Simulation summary

aqueous conversion of [Cu(C6H4O2)(H2O)2] (distorted tetrahedral, doublet, ligand bound by 2 phenolic O) to [Cu(C6H4O2)(H2O)] (T-shaped, doublet, ligand bound by 2 phenolic O), balanced by liquid water; ligand, in any protonation state: catecholate / LC-ωPBE-D3(BJ)/SMD//B3LYP-D4 with no outer waters (remark: not checked against measurements; a ligand is largely a radical, so the oxidation state is only formal) / standard Gibbs energy change at 25 °C -13.5 kJ/mol
amorphous SiO2 with 4.1 OH per nm², reaction [C5H13O2Si]* + Ru(dmbd)(CO)3 → [C5H13O2Si]Ru(dmbd)(CO)2* + CO (Ru(dmbd)(CO)3 = tricarbonyl(2,3-dimethylbutadiene)ruthenium) at a full inhibitor layer of trimethoxy(propyl)silane (bound by Si(nPr)(OMe)3 + H* → SiC5H13O2* + CH4O; 2.8 per nm²), less one molecule per cell,, 1.45 nm² cell / HSE06-D3(BJ)//r²SCAN+rVV10 (remark: not checked against measurements; one patch of a glass that a learned potential made; the slab has a lower form) / reaction energy (from the separated reactants to the adsorbed products) 0.98 eV / reaction energy (from the separated reactants to the separated products) 1.12 eV
am-In₂O₃, In atom (neighbours O at 2.11, 2.21, 2.22, 2.23, 2.45 and 2.51 Å; H at 1.92 Å; nearest metal In at 3.33 Å; 1.92 Å from the defect) at an O vacancy holding one H (charge -1; as H on metal; the missing O was bonded to 3 In; nearest metals In at 1.8 Å, In at 1.9 Å, In at 2.2 Å, In at 3.5 Å and In at 3.5 Å) / r²SCAN (remark: such values missed their lab check, which had only other elements; a learned potential made the glass; it may ionize in a larger cell; metals trap two of the electrons, and in HSE06 such forms are almost never as stable as charge +1) / quadrupole coupling C_Q of ¹¹⁵In 211 MHz / field-gradient asymmetry η 0.47
am-InGaZnO₄, Ga atom (with a share of the trapped electrons; neighbours O at 1.88, 1.91 and 1.93 Å; nearest metal Ga at 2.70 Å; 3.1 Å from the defect) at interstitial H (charge -1; as a hydroxyl; nearest metals Zn at 2.6 Å, Zn at 2.7 Å, In at 2.7 Å, Ga at 3.1 Å and Ga at 3.3 Å) / r²SCAN (remark: not checked against measurements; a learned potential made the glass; metals trap two of the electrons, and in HSE06 such forms are almost never as stable as charge +1; includes a lasting rearrangement of the glass; without the cell's charged background, about 0.2 eV higher per unit of positive charge; with the core hole its sign may differ) / initial-state Ga 1s binding-energy shift (relative to its element's mean in the defect-free film) -0.14 eV / initial-state Ga 1s binding-energy shift (relative to the same atom without the defect) -0.15 eV
clean Si(001)-(2×1) terraces separated by rebonded SB steps, reaction Si3H8(g) → SiH(SiH3)2* + H* (dissociative adsorption) at two neighbouring rebonded atoms at a step's foot (bare Si and bare Si), cell cross-section 4.73 nm² parallel to the surface / RPBE//r²SCAN+rVV10 (remark: not checked against measurements; a structure isn't fully relaxed; its electronic state is in doubt; other bonds change too; the steps were kept buckled, though a level form with spins is lower in some methods) / reaction energy (from the separated reactants to the product) -1.74 eV
gaseous SiOCl, name: chlorooxosilicon / ωB97M-V//ωB97X-D3(BJ) / adiabatic ionization energy 9.27 eV
the aqueous equilibrium [Cu(H2O)6]²⁺ + C2F3O2⁻ ⇌ [Cu(C2F3O2)(H2O)5]⁺ + H2O, ligand, in any protonation state: trifluoroacetate / r²SCAN-D4/SMD//B3LYP-D4 with no outer waters (remark: the same calculation in ωB97M-V/SMD missed its lab check; the method's mean absolute error on like measurements is 8.8 log units) / log10 of the binding constant at 25 °C 5.8
Ge (Fd-3m) with Ga on 1.56% of the Ge sites (6.8×10²⁰ cm⁻³), periodic array of neutral dopants, at the undoped r2SCAN lattice, no spin-orbit coupling, conduction band edge taken at L / TASK on r²SCAN geometries (remark: the same calculation in HSE06 missed its lab check) / rise of the absorption edge (undoped host with as many holes in jellium) 0.678 eV / optical effective mass (undoped host with as many holes in jellium) 0.268 m_e / unscreened plasma energy (undoped host with as many holes in jellium) 1.87 eV
the reaction SiBrI3* → SiBrI2* + I* on Si-terminated Mo3Si(110) / r²SCAN+rVV10//rev-vdW-DF2 (remark: not checked against measurements) / reaction energy (each species adsorbed separately) -0.56 eV
the aqueous cleavage of the Si-F bond of Si(OH)F2-F by water, 3 further explicit waters, in pure water, associative path / DLPNO-CCSD(T)/CBS//B3LYP-D4 plus ωB97M-V/SMD solvation (remark: this method missed its lab check; in ωB97M-V/SMD it lies below a neighboring minimum, so is no barrier from that side) / Gibbs energy of the second transition state relative to the separated reactants (H transfer, 25 °C) 16.9 kJ/mol
gas-phase dissociation C2F5CN⁺ (much stretched) → C2F5 + CN⁺, parent molecule: pentafluoropropionitrile / ωB97M-V//ωB97X-D3(BJ) (remark: not checked against measurements; DFT may falsely share the charge between the ion's pieces) / dissociation energy at 0 K 6.56 eV
amorphous 4:2:3 indium-gallium-zinc oxide, Zn atom (bonded to 5 O; 3.67 Å from the defect) at an O vacancy holding one H (charge +1; as H on metal; the missing O was bonded to 1 In, 1 Ga and 2 Zn; nearest metals Zn at 1.9 Å, Zn at 2.0 Å, Ga at 2.9 Å, Ga at 3.0 Å and In at 3.7 Å) / HSE06 on r²SCAN geometries (remark: such values missed their lab check; a learned potential made the glass; includes a lasting rearrangement of the glass) / quadrupole coupling C_Q of ⁶⁷Zn -6.4 MHz
CsCl-type MgAg / GGA-PBEsol (remark: not checked against measurements) / electron-phonon coupling constant λ 0.230 / transport electron-phonon coupling constant λ_tr 0.243 / logarithmic average phonon energy ω_log 12.2 meV
gas-phase SO₂F⁺ production via e⁻ + FSO₃H → SO₂F⁺ + OH + 2e⁻, parent molecule: fluorosulfonic acid / r²SCAN-D4//ωB97X-D3(BJ) (remark: not checked against measurements) / thermochemical threshold energy at 0 K 14.36 eV
Cl/Ge(111) (1 ML, one Cl on each top Ge) / r²SCAN on r²SCAN+rVV10 geometries / electronic dielectric constant (in the middle of a thin slab, along its normal) 13.6
gas-phase dissociation Nb(NtBu)F2 → Nb(NtBu)F + F / PBE0-D3(BJ)//ωB97X-D3(BJ) (remark: not checked against measurements) / bond dissociation energy at 0 K 6.28 eV
the gas-phase ion-pair formation e⁻ + RhCp(CO)(CNMe) → RhCp(CNMe)⁻ + CO⁺ + e⁻, CNMe: methyl isocyanide / PBE0-D3(BJ)//ωB97X-D3(BJ) (remark: not checked against measurements) / thermochemical threshold energy at 0 K 15.35 eV
an adlayer of NH on Si/Ti-terminated Ti5Si3(0001), 1.44 nm² cell / RPBE//rev-vdW-DF2 (remark: not checked against measurements; its magnetic state may differ from rev-vdW-DF2's; the program warned about an electronic state) / mean formation energy per adsorbate (0.7 per nm², against NH3(g) and H2(g)) -1.42 eV / mean formation energy per adsorbate (2.8 per nm², against NH3(g) and H2(g)) -1.06 eV
elementary step cyclo[C(CHCH)CCCHCHCH]* + O* -> cyclo[C(CHC)CCCHCHCH]* + OH* on the Mo(321) surface / optB88-vdW//rev-vdW-DF2 (remark: the same calculation in rev-vdW-DF2 missed its lab check) / activation barrier from the separately adsorbed reactants 1.12 eV
an extra Zn atom in borosilicate glass with four B to 15 Si, charge 0, mean over cells' lowest sites / PBEsol on r²SCAN geometries (remark: not checked against measurements; the glass is a bond-switching model) / solution energy (against bulk Zn) 1.51 eV / solution energy (against a free Zn atom) -0.08 eV
amorphous In-Zn mixed oxide with a molar In-to-Zn ratio of 2:1, O atom (bonded to 3 In; 2.96 Å from the defect) at an O vacancy (charge 0; the missing O was bonded to 3 In; nearest metals In at 1.7 Å, In at 1.8 Å, In at 2.8 Å, In at 3.3 Å and In at 3.7 Å) / r²SCAN (remark: such values missed their lab check; a learned potential made the glass) / quadrupole coupling C_Q of ¹⁷O -5.51 MHz / field-gradient asymmetry η 0.60
polar orthorhombic (Pca21) HfO2 with N on 1.56% of the anion sites and F on 1.56% of the anion sites, stress-free, Hf32O62NF cell / GGA-PBEsol / mean static permittivity (at fixed strain) 22.1 / static permittivity along the long axis a (at fixed strain) 19.9 / static permittivity along b (at fixed strain) 24.1 / static permittivity along the polar axis c (at fixed strain) 22.4
sapphire (aluminium oxide), arsenic substituting for aluminum (As_Al), charge +1, spin 1/2, about C3 symmetry, nucleus: O with 3 Al at 1.89 to 2.02 Å and 1 As at 2.00 Å, 2.0 Å from the atom with the most spin, mean of 3 alike / PBEsol on HSE06 geometries (remark: this charge is never the stable one; the sign means little, as η is near 1) / quadrupole coupling eQVzz/h of ¹⁷O 2.96 MHz
amorphous Si3N4 with 4.3 NH2 and 4.3 NH per nm², reaction [C5H7O2]* + HfCp2Cl2 → Cl* + [C5H7O2]Hf(C5H5)2Cl (HfCp2Cl2 = dichlorobis(cyclopentadienyl)hafnium) at a full inhibitor layer of acetylacetone (enol) (bound by Hacac + NH2* → C5H7O2* + NH3; 3.4 per nm²), less one molecule per cell,, 1.16 nm² cell, gas at 10 Pa / transition-state theory on r²SCAN+rVV10 (remark: not checked against measurements; a higher saddle may lie on the way; from a constrained structure, not a true saddle; its edge-sharing tetrahedra may be unusually reactive; one patch of a glass that a learned potential made; the slab has a lower form; with estimated vibrations) / log10 of the prefactor of the reaction from the adsorbed state in s⁻¹ (250 °C) 11.3 / log10 of the rate constant of the reaction from the adsorbed state in s⁻¹ (250 °C) -24.6